First-principles data

We ran optB88-vdW//rev-vdW-DF2 on SiH2I adsorbed on Si-terminated IrSi(011) (axes b < a < c) precovered with 8.3 I per nm² (1.57 nm² cell) (remark: the same calculation in rev-vdW-DF2 missed its lab check on clean surfaces; the layer rearranges into a higher form than its reference, and a lower one may exist; an adsorbed state may be short-lived) and found that its formation energy relative to SiH4(g), HI(g) and H2(g) is -0.45 eV and its ΔE_ads relative to the clean surface (positive = weaker adsorption) is 2.00 eV.

We ran r²SCAN+rVV10//rev-vdW-DF2 on SiH3SiH2SiH2 on diazabutadiene-precovered (0.7 iPr-dad nm⁻²) Si-terminated CoSi2(111) (1.49 nm² cell, iPr-dad: 1,4-diisopropyl-1,4-diazabutadiene) (remark: the same calculation in rev-vdW-DF2 missed its lab check on clean surfaces; an adsorbed state may be short-lived) and found that its formation energy ΔE_f with respect to gaseous SiH4 and H2 is -1.29 eV.

We ran r²SCAN on O on the N site near the interface of SiO2 on Si3N4 (2.4 Å into the amorphous Si3N4 from interface 2, at a site bonded to 3 Si, Fermi level at the VBM of amorphous Si3N4, against O2 molecules and N2 molecules) (remark: one site in one model; not checked against measurements) and found that its E_f (q = +1) is -2.71 eV.

When SiH3SiH2 on Rh(111) + 2.5 Me-amd/nm² precoverage (1.57 nm² cell, Me-amd: N,N'-dimethylacetamidinate) is calculated with r²SCAN+rVV10//rev-vdW-DF2 (remark: the same calculation in rev-vdW-DF2 missed its lab check on clean surfaces; an adsorbate has partly split; the slab's lower magnetic state isn't used), the formation energy ΔE_f with respect to gaseous SiH4 and H2 is -4.67 eV.

When H_i near SiO2/4H-SiC on the polar (0001) and (0001̄) faces (model 3) (1.2 Å into the amorphous SiO2 from interface 1, the Si face, (0001), of 4H-SiC against SiO2, bonded to 1 C at charge +1, bonded to 1 Si at charge -1, Fermi level at the VBM of 4H-SiC, against H2 molecules) is calculated with r²SCAN (remark: one site in one model; not checked against measurements), the E_f (q = +1) is -1.41 eV, the E_f (q = 0) is -0.12 eV and the E_f (q = -1) is 2.14 eV.

We ran HSE06 on V_O near the a-ZrO2/a-SiO2 interface (3.0 Å into the a-ZrO2 layer from interface 2, bonded to 4 Zr, E_F at E_V(a-ZrO2), reference: O2 molecules) (remark: one site in one model; not checked against measurements) and found that its E_f (q = +1) is 1.44 eV and its E_f (q = 0) is 5.83 eV.

When an As vacancy near the interface of Al2O3 on As-terminated GaAs(001) (3.6 Å into the GaAs from interface 1, the upper As-terminated (001) face of GaAs against Al2O3, at a site bonded to 4 Ga, Fermi level at the VBM of GaAs, against grey As) is calculated with r²SCAN (remark: one site in one model; the defect moves or rebonds away from this site; not checked against measurements), the E_f (q = 0) is 3.14 eV.

We ran optB88-vdW//rev-vdW-DF2 on Zr(CH2) at Al-terminated ZrAl3(110) (D0₂₃ phase) (remark: the same calculation in rev-vdW-DF2 missed its lab check) and found that its formation energy relative to Zr(s), CH4(g) and H2(g) is 0.89 eV.

We ran HISS on interstitial H near the interface of HfO2 on In-terminated InAs(001) (7.1 Å into the InAs from interface 2, the lower cation-terminated (001) face of InAs against HfO2, bonded to 1 As at charge +1, bonded to 1 In at charge -1, Fermi level at the VBM of InAs, against H2 molecules) (remark: one site in one model; not checked against measurements) and found that its E_f (q = 0) is 1.88 eV.

When Ni(CO)3 adsorbed on Ni-precovered (15.6 nm⁻²) Si-terminated NiSi2(111) (cell cross-section 1.15 nm^2) is calculated with RPBE//rev-vdW-DF2 (remark: the same calculation in rev-vdW-DF2 missed its lab check on clean surfaces), the formation energy (reference phases: Ni(s), CH4(g), H2O(g), H2(g)) is 4.30 eV.

We ran optB88-vdW//rev-vdW-DF2 on CH3CH2O adsorbed on Ru(0001) precovered with 0.6 cymene per nm² (1.59 nm² cell, cymene: p-cymene) (remark: the same calculation in rev-vdW-DF2 missed its lab check on clean surfaces) and found that its formation energy relative to CH4(g), H2O(g) and H2(g) is 0.69 eV.

When substitutional In on an Al site near the amorphous Al2O3/amorphous In3GaZn2O8 interface (0.3 Å into the amorphous Al2O3 from interface 1, at a site bonded to 4 O, Fermi level at the VBM of amorphous In3GaZn2O8, against tetragonal In and fcc Al) is calculated with HISS (remark: one site in one model; a charge may be bound only by the small cell; a hybrid's energy for a metal is a doubtful reference; not checked against measurements), the E_f (q = +1) is 3.39 eV.

When an H-occupied O vacancy in amorphous In-La oxide with In:La = 5:1 (averaged across sites, E_F at the CBM, relative to half the O2 and half the H2 energies) is calculated with HSE06 (remark: a learned potential made the glass; not checked against measurements), the E_f (q = +1) is 2.97 eV.

When the SiH2Cl/CoSi(100) adsorption system (Co/Si-terminated, precovered with 13.7 Si atoms nm⁻²) (cell cross-section 1.17 nm^2) is calculated with rev-vdW-DF2 (remark: this method missed its lab check on clean surfaces), the formation energy relative to SiH4(g), HCl(g) and H2(g) is -1.59 eV and the ΔE_ads relative to the clean surface (positive = weaker adsorption) is 0.69 eV.

When Ni(PF3) adspecies on the Al termination of NiAl(100) is calculated with rev-vdW-DF2 (remark: this method missed its lab check), the formation energy (reference phases: Ni(s), HF(g), PH3(g), H2(g)) is -3.43 eV.

We ran HSE06 on nitrogen incorporated in place of oxygen in an amorphous Ga-Zn-O network (Ga-to-Zn ratio of 5 to 1) (site-averaged (n = 4), defect anion environment 2 Ga + 1 Zn, E_F at the conduction band minimum, reference states ½N2 and ½O2) (remark: a learned potential made the glass; not checked against measurements, and a related check on crystals missed; a single hole may be bound too weakly) and found that its E_f (q = 0) is 4.67 eV.